Compound & Space group & Method & Result \\
\hline
CaMnSn & P4/nmm & r2SCAN & mean Bader basin volume (Ca) 15.7 Å³; mean Bader basin volume (Mn) 17.6 Å³; mean Bader basin volume (Sn) 42.2 Å³ \\
B$_{4}$C & Cm & r2SCAN & electron density of states mass 1.8 m_e; effective density of conduction states at 300 K 6.1e+19 per cm³; distance to the next conduction band 0.38 eV; hole mass 0.58 m_e; hole density of states mass 0.64 m_e; effective density of valence states at 300 K 1.3e+19 per cm³ \\
Ir$_{4}$Sr$_{3}$Zn$_{2}$ & C2/m & r2SCAN & volume 22.5 Å³ per atom \\
Zr5Sb3O & P63/mcm & r2SCAN & quadrupole coupling size (O) 0.133 MHz; highest NQR line (O) 0.040 MHz \\
Al$_{5}$La$_{5}$Sn & P$\bar{6}$m2 & r2SCAN & resistivity times mean free path along worst axis 31.8 ×10⁻¹⁶ Ω m² \\
Br$_{4}$F$_{2}$HfRb$_{2}$ & C2/m & r2SCAN+rVV10 & theoretical band gap 3.62 eV \\
Ba2Mg16Zn & R3m & r2SCAN & volume 26.1 Å³ per atom \\
B$_{2}$BaPt$_{8}$Sr & P6/mmm & r2SCAN & width of hyperbolic range 0.00 eV; mean interband ε2 from 800 to 2500 nm 33 \\
CeP$_{2}$S$_{7}$Tl & P2$_{1}$/c & r2SCAN+rVV10 & electrons per atom (filled shells, P 3p) 2.8; electrons per atom (filled shells, S 3p) 4.5; band centre from the valence band top (filled shells, S 3p) -3.50 eV \\
La$_{3}$Sb$_{3}$Y & C2 & r2SCAN+rVV10 & field gradient Vzz (Y) -1.27 ×10²¹ V/m²; field gradient's asymmetry (Y) 0.58 \\
KC$_{2}$O$_{4}$N$_{5}$·2H$_{2}$O & P1 & r2SCAN+rVV10 & shear modulus 5.8 GPa; Young's modulus 15.8 GPa; Poisson ratio 0.36; density 1.96 g/cm³; hydrostatic bulk modulus 15.3 GPa; universal anisotropy index 11 \\
Cu$_{3}$Mg$_{2}$Rh & R$\bar{3}$m & r2SCAN & field gradient Vzz (Mg) 1.16 ×10²¹ V/m²; field gradient's asymmetry (Mg) 0.00; quadrupole coupling size (Mg) 5.60 MHz; highest NQR line (Mg) 1.68 MHz; field gradient Vzz (Rh) -11.3 ×10²¹ V/m²; field gradient's asymmetry (Rh) 0.00 \\